First-principles data

r2SCAN predicts that a Zn atom (bonded to 5 O; 3.59 Å from the defect) at interstitial H (charge -1; as H on metal; nearest metals In at 1.8 Å, In at 2.8 Å, Zn at 3.1 Å, Ga at 3.1 Å and Zn at 3.3 Å) in amorphous InGaZnO4 (cooled at 270 K/ps) (remark: such values missed their lab check; a learned potential made the glass; usually not the lowest form at this charge) has a ⁶⁷Zn quadrupolar coupling constant C_Q of 24.7 MHz and an EFG asymmetry parameter η of 0.62.